Computed values

formula & system & method & remark & σm at 100 eV [Å²] & σm at 300 eV [Å²] & σm at 1000 eV [Å²] & σm at 3000 eV [Å²] \\
\hline
an isolated pair of neutral Ru and Ag atoms & lowest electronic state found, classical scattering by the repulsive part of the potential, by centre-of-mass energy & scalar-relativistic r²SCAN & not checked against measurements & 4.88 & 3.14 & 1.82 & 1.00 \\
two-atom system of uncharged P and Cu in free space & lowest electronic state found, classical scattering, repulsive part of the potential, vs. center-of-mass energy & scalar-relativistic MP2 & not checked against measurements & 2.90 & 1.76 & 0.912 & 0.426 \\
two-atom system of uncharged Cl and Se in free space & lowest electronic state found, classical scattering, repulsive part of the potential, vs. center-of-mass energy & scalar-relativistic LDA & not checked against measurements & 3.73 & 2.19 & 1.08 & 0.518 \\
two-atom system of uncharged Mn and In in free space & lowest electronic state found, classical scattering, repulsive part of the potential, vs. center-of-mass energy & scalar-relativistic ωB97M-V & not checked against measurements & 4.49 & 2.70 & 1.43 & 0.761 \\
two-atom system of uncharged B and In in free space & lowest electronic state found, classical scattering, repulsive part of the potential, vs. center-of-mass energy & scalar-relativistic PBE0 & not checked against measurements & 2.56 & 1.44 & 0.671 & 0.285 \\
two-atom system of uncharged Sr and Cs in free space & lowest electronic state found, classical scattering, repulsive part of the potential, vs. center-of-mass energy & scalar-relativistic ωB97M-V & not checked against measurements & 6.23 & 3.67 & 1.91 & 1.01 \\
two-atom system of uncharged Ne and W in free space & lowest electronic state found, classical scattering, repulsive part of the potential, vs. center-of-mass energy & scalar-relativistic LDA & not checked against measurements & 3.24 & 1.94 & 1.03 & 0.513 \\
two-atom system of uncharged He and Ga in free space & lowest electronic state found, classical scattering, repulsive part of the potential, vs. center-of-mass energy & scalar-relativistic CCSD(T) & not checked against measurements & 1.31 & 0.610 & 0.234 & 0.0851 \\
an isolated pair of neutral P and Sn atoms & lowest electronic state found, classical scattering by the repulsive part of the potential, by centre-of-mass energy & scalar-relativistic ωB97M-V & not checked against measurements & 4.01 & 2.42 & 1.27 & 0.608 \\
two-atom system of uncharged Sn and Re in free space & lowest electronic state found, classical scattering, repulsive part of the potential, vs. center-of-mass energy & scalar-relativistic r²SCAN & not checked against measurements & 5.60 & 3.62 & 2.08 & 1.18 \\
two-atom system of uncharged Ar and Hf in free space & lowest electronic state found, classical scattering, repulsive part of the potential, vs. center-of-mass energy & scalar-relativistic PBE0 & not checked against measurements & 4.33 & 2.60 & 1.37 & 0.711 \\
two-atom system of uncharged H and Co in free space & lowest electronic state found, classical scattering, repulsive part of the potential, vs. center-of-mass energy & scalar-relativistic ωB97M-V & not checked against measurements & 0.727 & 0.344 & 0.122 & 0.0358 \\